Computed values

Ta3Nb3S4 [Amm2] was studied in r2SCAN+rVV10+SOC, where its energy of mixing from Nb3S2 and Ta3S2 in the I4/mmm structure equals 15.24 meV/atom.